Simulation summary

## amorphous InGaZnO4 (a-InGaZnO4), Zn atom (neighbours O at 1.88, 1.90 and 2.02 Å; H at 1.73 Å; nearest metal Zn at 2.71 Å; 1.73 Å from the defect) at interstitial H (charge 0; as H on metal; nearest metals Zn at 1.7 Å, Zn at 1.7 Å, Ga at 3.1 Å, Ga at 3.2 Å and Zn at 3.4 Å)
LAK on r2SCAN geometries results
remark: a learned potential made the glass; the structure isn't a minimum in HSE06; the isotropic part lacks core polarization; this form is never the stable one in HSE06
isotropic ⁶⁷Zn hyperfine coupling: -33.7 MHz
principal ⁶⁷Zn hyperfine value (smallest in size): -24.0 MHz
principal ⁶⁷Zn hyperfine value (middle in size): -29.0 MHz
principal ⁶⁷Zn hyperfine value (largest in size): -48.1 MHz